Computed values

rhombohedral LaAlO3 (R-3c), N-Si pair (N_O–Si_Al), q = 0, point group C1
functional: PBEsol at r2SCAN's lattice
bond length r(N–Si) in the defect centre: 1.790 Å